crystal & space group & case & functional & remark & result \\
\hline
trigonal Si$_{2}$CGe & P3m1 & (11$\bar{2}$0) surface plane, 8.6-Å-thick slab & LDA & - & electron affinity (EA) 4.71 eV \\
cotunnite lead(II) fluoride & - & (001) surface plane, 3.9-Å-thick slab & RPBE & - & electron affinity (EA) 2.25 eV \\
AlGaInAs$_{3}$ & - & (10$\bar{1}$0)-oriented film, thickness ≈ 7 Å, indices referred to the ordered cell & PBEsol & - & electron affinity (EA) 4.04 eV \\
rhombohedral AlGaMnSe$_{4}$ & R3m & 2D slab, thickness 1 layer & PBE+D3(BJ) & doubtful & vacuum work function 3.70 eV \\
tetragonal Pb$_{4}$C$_{3}$Ge & P$\bar{4}$m2 & neutral carbon vacancy (site 1 of 2), calculated in a cell of 32 atoms & PBEsol & - & density of electronic states g(E) within roughly 0.4 eV on either side of the Fermi level 0.261 states/eV per atom \\
In2SeS & R3m & sheet, 1 layer & PBE+D3 & - & calculated direct gap E$_{g}$,dir 1.803 eV \\
tetragonal PbTiO3 & P4mm & neutral Pb-on-Ti antisite, under +2% of biaxial strain in the (001) plane, 40-atom cell, from the pure elements & r²SCAN+rVV10 & - & E$_{f}$ 7.81 eV \\
monoclinic Ni$_{2}$PtCoSi$_{4}$ & Pm & - & PBEsol & - & ΔE$_{f}$ -0.65 eV/atom \\